Simulation summary

We ran r²SCAN on HSE06 geometries on F incorporated on the C sublattice adjacent to a F interstitial (F(C)–F(i)) in 4H-silicon carbide [#186] (4H host, S = 1/2 center on the quasi-cubic carbon lattice site, net charge +1, near-C1 geometry) (remark: probably depends on the cell's size) and found that its integrated spin density summed over all C sites is 0.20 electrons, its integrated spin density summed over all F sites is 0.06 electrons and its integrated spin density summed over all Si sites is 0.74 electrons.